Calculated properties

compound & symmetry & method & remark & highest optical phonon frequency at Γ [cm^-1] \\
\hline
Tl$_{4}$SnS$_{3}$ & P4/ncc, No. 130 & r²SCAN+rVV10 & without LO-TO splitting & 283 \\
LiH$_{2}$SeI & Pmma, No. 51 & r²SCAN+rVV10 & without LO-TO splitting & 2297 \\